First-principles data

r2SCAN-D4//ωB97X-D3(BJ) run on gaseous LaCp2(SiH3), name: bis(cyclopentadienyl)(silyl)lanthanum (remark: not checked against measurements) finished: VIE = 7.14 eV, first adiabatic ionization energy (cation relaxes to a rearranged structure) = 6.60 eV, electron affinity at the fixed neutral geometry = 0.70 eV, electron affinity (adiabatic) = 0.86 eV, anion vertical detachment energy = 0.82 eV
ωB97M-V//ωB97X-D3(BJ) run on gaseous PCl2(NiPr2), name: dichloro(diisopropylamino)phosphine (remark: not checked against measurements) finished: VIE = 8.85 eV, electron affinity (adiabatic) = 0.77 eV, anion vertical detachment energy = 3.19 eV